Computed values

| Compound | Symmetry | Functional | Net magnetic moment [μB per atom] |
|---|---|---|---|
| Ni2Pd4Co3In3 | P3m1 | rSCAN | 0.52 |